Computed values

Calculations on CrMnB4 (No. 187) with PBE yield a mean atomic volume of 7.9 Å^3/atom.